1. SrVO<sub>5</sub>SeF (Pbca), N dopant on an O site, site 8c at 0.23 0.04 0.06: DD-RSH-CAM (remark: further charges may be stable) transition level ε(3+/2+) measured from the VBM 1.76 eV, transition level ε(3+/2+) measured down from the CBM 4.58 eV, transition level ε(2+/1+) measured from the VBM 2.02 eV, transition level ε(2+/1+) measured down from the CBM 4.32 eV, transition level ε(1+/0) measured from the VBM 2.98 eV, donor ionization energy (1+/0) 3.36 eV
2. rutile MoO<sub>2</sub>, neutral O vacancy, O-rich: r²SCAN+U formation energy E<sub>f</sub> 5.0 eV
3. cubic Ta<sub>2</sub>CaO<sub>6</sub> (100), outermost layer a half-occupied layer of CaO<sub>2</sub>, subsurface 2 O, from the bulk band edges: r²SCAN conduction band minimum below the vacuum level 4.1 eV
4. MgGeN<sub>2</sub> (I-42d), O dopant on a N site, in equilibrium with the phases into which the crystal would decompose: r²SCAN with HSE06 band edges (remark: further charges may be stable) formation energy E<sub>f</sub> of the defect with charge +1 for a Fermi level at the top of the valence band -0.62 eV, formation energy E<sub>f</sub> of the defect with charge -1 for a Fermi level at the top of the valence band 6.99 eV
5. LaBa<sub>2</sub>SbO<sub>6</sub> (R-3), F dopant on an O site, in the growth that favours it most: r²SCAN with HSE06 band edges energy of defect formation with the Fermi level at the gap centre 0.75 eV
6. ZnCd<sub>4</sub>Se<sub>5</sub> (01-120) (R3m), outermost layer ZnCd4Se5, subsurface ZnCd4Se5: r²SCAN+rVV10 mean surface excess energy per unit area 0.47 J/m2, mean direction-averaged surface stress (tensile positive) 0.3 N/m
7. Mo<sub>3</sub>KTe<sub>3</sub> (11-20) (P6<sub>3</sub>/m), outermost layer Te, subsurface Te and Mo: r²SCAN+rVV10 isotropic surface stress f (tensile positive) 0.1 N/m
8. Zr(PO4)F (C2/c), O on F's site: r²SCAN with HSE06 band edges (remark: further charges may be stable) number of unpaired electrons (q = 0) 1, number of unpaired electrons (q = -1) 0.00
9. double perovskite ReCoCa<sub>2</sub>O<sub>6</sub>: r²SCAN+U μ_0M_s 0.20 T
10. MgBa<sub>2</sub>B<sub>6</sub>O<sub>12</sub> (R-3), neutral Mg vacancy, Mg-rich: r²SCAN change in total magnetic moment 0.0 μ_B
11. SnZn<sub>2</sub>Se<sub>4</sub> (I-4), F dopant on a Se site: HSE06 (remark: further charges may be stable) transition level ε(1+/1-) measured from the VBM 1.14 eV, transition level ε(1+/1-) measured down from the CBM 0.63 eV
12. CsCu2Sc3Te6 (C2/m), (710) surface, ending in CuTe over CsSc3Te4, from the bulk band edges: HSE06 ionization potential 4.7 eV